First-principles data

SiH2 on the Ru/Si-terminated CsCl-type RuSi(110) surface
functional: rev-vdW-DF2
d(Si_ads–Ru_surf), shortest: 2.46 Å
shortest adsorbate-surface Si-Si bond length: 2.91 Å
d_Si–H of the adsorbed species: 1.50 Å

SiH2 on Ru(0001)-(1×1)-H with H in fcc hollow sites, molecular adsorption, coverage 0.99 nm⁻²
functional: rev-vdW-DF2
remark: a bond of the surface opens
length of the shortest adsorbate-to-surface Si-Ru bond: 2.37 Å